Crystal & Symmetry & Method & Remark & Result \\
\hline
Ag5In3Se4 & Cm & MACE-MPA-0 (machine-learned potential) & without LO-TO splitting & highest phonon wavenumber at q = 0 (without LO–TO splitting) 213 cm-1 \\
Cr2LaO6Y & R3 & PBEsol & - & calculated lowest direct bandgap 1.357 eV \\
CoLi2Se2 & P-4m2 & PBEsol & not the ground state & volume per atom 18.9 Å^3/atom \\
ordered WS1.5Te0.5 & P3m1 & GW (G₀W₀@PBE) & - & calculated lowest direct bandgap 1.569 eV \\